First-principles data

Within r²SCAN, ordered In₀.₂₅Ga₀.₇₅As₀.₁₂₅P₀.₁₂₅Sb₀.₇₅ (Imm2, no. 44) (remark: doubtful: the gap is so narrow that the bands may be inverted) is found to have a hole eff. mass (directional harmonic avg.) of 0.056 mₑ.